DFT results

compound	space group	method	result	measured
rhombohedral Ca2CdNpO6 (calcium cadmium neptunium oxide)	R3	r²SCAN+U	calculated band gap Eg 2.8 eV	-
orthorhombic intermetallic Y2CoPdAl4	Amm2	DFT (r2SCAN)	mean atomic volume 18 Å3/atom	-
C10H14O3S2	P21	r²SCAN+rVV10	stiffness coefficient c46 0.3 GPa	-
monoclinic CsRbSiTeSeS	C2/m	hybrid DFT (HSE06)	calculated minimum direct energy gap 3.08 eV; calculated band gap with SOC 2.85 eV; calculated smallest same-k valence-to-conduction gap with SOC 2.97 eV	-
rhombohedral CH6F6N3P	R-3m	r²SCAN+rVV10	electron density-of-states effective mass 0.75 m_e; effective density of states for electrons at room temperature 1.6e+19 cm⁻³; energy offset of the second conduction band from the first 0.19 eV; hole mass 23 m_e; hole density-of-states effective mass 25 m_e; NV (300 K) 3.1e+21 cm⁻³	-
tetragonal intermetallic Y2Pt3InAl4	P-4m2	DFT (r2SCAN)	mean atomic volume 19 Å3/atom	-
tetragonal intermetallic HfAl2	I4_1/amd	DFT (r2SCAN)	reflectance (λ = 450 nm) 55 %; reflectance (λ = 550 nm) 54 %; reflectance (λ = 633 nm) 56 %; reflectance (λ = 650 nm) 57 %	-
tetragonal intermetallic VRh4Zn2Sn	P4/mmm	DFT (r2SCAN)	Sn 5s orbital occupancy per atom 1.3; normalized first moment of the occupied Sn 5s projected density of states about EF -9.02 eV; Sn 5p orbital occupancy per atom 2.9; normalized first moment of the occupied Sn 5p projected density of states about EF -4.71 eV	-
Ca3La2Pt4	P21/c	DFT (r2SCAN)	ρλ along the worst axis 53.1 ×10⁻¹⁶ Ω m²	-
hexagonal GaS (gallium sulfide)	P-6m2	r²SCAN+rVV10	bulk modulus B0 36 GPa	GaS (P63/mmc): bulk modulus 37 GPa
K2BeSnF6	P1	r²SCAN + SOC	valence-band spin-splitting energy 0.00 meV; linear spin-splitting coefficient for holes 0.06 eV Å; conduction-band spin splitting 14 meV; linear spin-splitting coefficient of the conduction band 0.23 eV Å	-
monoclinic C22H18O6	C2	r²SCAN+rVV10	electron density-of-states effective mass 11 m_e; effective density of states for electrons at room temperature 9.5e+20 cm⁻³; energy offset of the second conduction band from the first 0.25 eV; hole mass 7.0 m_e; hole density-of-states effective mass 5.6 m_e; NV (300 K) 3.3e+20 cm⁻³	-